Calculated properties

When Ca$_2$WO$_4$ (No. 139) is calculated with OFR2, the average DOS within approximately ±0.2 eV of the Fermi level is 0.346 states/eV per atom. When MoVS$_2$Se$_2$ (No. 187) is calculated with r2SCAN+D3(BJ), the average DOS within approximately ±0.2 eV of the Fermi level is 0.270 states/eV per atom, the electron spin polarization in an energy window around E$_F$ is -39.21 %, the Hill-averaged shear modulus G$_H$ is 33.68 GPa, the aggregate Young's modulus Y (VRH) is 82.09 GPa, the C$_{11}$ is 176.5 GPa and the C$_{12}$ is 37.29 GPa. We ran r2SCAN+rVV10+SOC on MgIr$_2$Pb$_2$ (No. 59) (in the unit cell of MgIr$_2$Sn$_2$) and found that its average DOS within approximately ±0.2 eV of the Fermi level is 0.403 states/eV per atom. When Sc3TaSn2 (P-3m1) is calculated with revTPSS, the average DOS within approximately ±0.2 eV of the Fermi level is 0.995 states/eV per atom. We ran LAK on YSc$_2$S$_3$ (No. 164) and found that its average DOS within approximately ±0.2 eV of the Fermi level is 0.484 states/eV per atom. We ran DFT (PBEsol) on V$_5$Ru$_4$Pt (No. 123) and found that its average DOS within approximately ±0.2 eV of the Fermi level is 1.633 states/eV per atom, its electron spin polarization in an energy window around E$_F$ is 9.94 % and its largest single-site spin moment (m$_{max}$) is 0.298 μB. When LaMnTiSi$_2$ (No. 119) is calculated with DFT (PBEsol), the average DOS within approximately ±0.2 eV of the Fermi level is 0.587 states/eV per atom, the electron spin polarization in an energy window around E$_F$ is -52.84 %, the largest single-site spin moment (m$_{max}$) is 2.068 μB, the magnetocrystalline anisotropy energy (positive for an easy axis) is 0.018 meV per atom, the MAE per unit volume (positive for easy-axis anisotropy) is 0.161 MJ/m³ and the orbital part of the moment on the most strongly magnetic element is 0.025 μB. We ran TM on Ni$_3$In$_2$Te$_2$ (No. 12) (+1.5% biaxial strain parallel to (100)) and found that its average DOS within approximately ±0.2 eV of the Fermi level is 0.512 states/eV per atom. When CuMg$_5$ (No. 123) is calculated with DFT (r2SCAN) (remark: doubtful), the average DOS within approximately ±0.2 eV of the Fermi level is 0.334 states/eV per atom. We ran DFT (r2SCAN) on RhPdNi$_2$Ge$_2$ (No. 99) (+1.5% strain along [100], no Poisson relaxation) and found that its average DOS within approximately ±0.2 eV of the Fermi level is 0.393 states/eV per atom, its strain energy is 2.035 meV per atom and its tension-positive uniaxial stress is 3.472 GPa. We ran GAM on HfV$_3$In$_2$C$_2$ (No. 156) and found that its average DOS within approximately ±0.2 eV of the Fermi level is 0.699 states/eV per atom. We ran rSCAN on LaCoGe$_3$ (No. 107) and found that its average DOS within approximately ±0.2 eV of the Fermi level is 0.356 states/eV per atom.